Compound  Space group  System  Theory  Remark  Result  lab value
calcium perrhenate  P-3m1  -  r²SCAN  -  formation enthalpy -2.16 eV atom⁻¹  -
Ba2Ti3O8  C2/m  -  r²SCAN  -  density 4.83 g/cm³; formation energy ΔEcp relative to the most competing phases 77 meV/atom; energy of cohesion 6.45 eV atom⁻¹  Ba2Ti3O8 (phase not stated): density 5.91 g/cm³
NaAgMgGeO4  Pc  -  r²SCAN  -  G-modulus 31 GPa; Young's modulus E 82 GPa  -
CaPdTl2  Cmcm  -  r²SCAN  -  formation enthalpy -0.47 eV atom⁻¹  -
Li2WO4·H2O  Ama2  -  r²SCAN  -  formation enthalpy -1.97 eV atom⁻¹  -
YBi3O6  Ia-3  -  r2SCAN+U  -  average volume per atom 16.5 A^3/atom  -
ScReIr6  Fm-3m  -  r²SCAN  -  average volume per atom 14.5 A^3/atom  -
Sr4La5In5Ta2O24  P-1  (1-11) surface  r²SCAN  -  surface energy σ 1.14 J/m²  -
SrSi7N10  Pc  -  r²SCAN  -  G-modulus 104 GPa; Young's modulus E 257 GPa  -
Te2S  C2  -  r2SCAN+rVV10  -  average volume per atom 29.9 A^3/atom  -
ZrTaWC3  C2/m  -  r²SCAN  -  formation enthalpy -0.53 eV atom⁻¹  -
Mg2Ni3Pt  P6_3/mmc  (10-10) face  r²SCAN  -  surface energy σ 1.76 J/m²  -
LiScRuTe  F-43m  -  r²SCAN  -  largest local moment 1.15 Bohr magnetons; magnetization 0.00 T; magnitude of the spin polarisation of the Fermi-level density of states 0.00 %; E(lowest non-FM order) − E(FM) -49.7 meV per magnetic atom  -
RbCa5Ta2Nb4O19  Pmc2_1  -  r²SCAN  -  average volume per atom 13.2 A^3/atom  -
LiGdHg10Se4S8  P1  -  r2SCAN+rVV10  -  G-modulus 11 GPa; Young's modulus E 30 GPa  -
RbKLi2O2  C2/m  -  G0W0@r2SCAN  -  calculated electronic energy gap Eg in the G0W0 approximation 5.09 eV  -
BaGdCo3B3F  P4/nmm  -  r2SCAN, with faces that a learned potential relaxed and DFT didn't  -  5 nm particle formation energy from slabs optimized with a machine learning potential rather than DFT -0.850 eV atom⁻¹  -
Hf2Ti2C3As  P63/mmc  -  r²SCAN  -  magnetic moment per atom 0.00 μB/atom  -
Ca2CuH5  Ama2  -  derived from HSE06, and from the study of doping limits (r2SCAN+rVV10, against HSE06's band edges)  -  energy span from the hole-doping limit to the electron-doping limit 1.66 eV  -
Ca3BeV12O32  P1  -  r2SCAN+U  the magnetic order is undecided  largest local moment 0.78 Bohr magnetons; magnetization 0.07 T; E(lowest non-FM order) − E(FM) 0.0 meV per magnetic atom  -
Ru4Pt2Ga7  I4/mmm  (001) face  RPBE  -  RPBE adsorption energy of CO -0.56 eV  -
PdCu6Au5  P4/mmm  -  r²SCAN  -  bulk elastic modulus 159 GPa  -
Ge3Sb2Se6  C2/m  -  r2SCAN+D4  -  Wulff-averaged surface energy 0.24 J/m²; percentage area of the main crystallographic form in the equilibrium habit 38 %; Wulff shape flatness 1.34; crystal elongation from the Wulff construction 1.67; sphericity of the equilibrium crystal shape 0.81; formation energy of a 5 nm nanoparticle -0.166 eV atom⁻¹  -
TiFe24Zn7  Cm  (001) face  RPBE  -  C adsorption energy (RPBE) 3.08 eV; O adsorption energy (RPBE) -0.70 eV; DFT-RPBE ΔΔE_ads(C − O) 3.79 eV  -